Compound, Space group, Functional, Re εr at 633 nm wavelength, Imaginary relative permittivity (2nk) at 633 nm
ThIr2, Fd-3m, DFT-r2SCAN, 11, 34
Ru6Ga5Al, Cmmm, DFT-r2SCAN, -0.77, 3.8
Ca3Pd7Ga4, #12, DFT-r2SCAN, -6.2, 16
BaIn2Sn9, #166, DFT-r2SCAN, -18, 26
Y2GeSe, #166, r2SCAN+rVV10, 4.8, 10
MgPd2Ga8, C2/m, DFT-r2SCAN, -14, 30
ScCo2Ga, #123, DFT-r2SCAN, 7.3, 28
TaRh3Zn2, #65, DFT-r2SCAN, 9.3, 20
LaAuGaAl2, #44, DFT-r2SCAN, -4.7, 25
Yb2Sn, P63/mmc, DFT-r2SCAN, 9.0, 19
RhPd3Pt4, #139, DFT-r2SCAN, -24, 23
V4Mo, R-3m, DFT-r2SCAN, 0.19, 26
AgAu5Zn2, #71, DFT-r2SCAN, -16, 11
Ca2La3Ir2, #12, DFT-r2SCAN, -3.3, 12
ScMgRhIn3, Pmma, DFT-r2SCAN, -1.4, 30
NbV3Ga2, C2/m, DFT-r2SCAN, 5.2, 25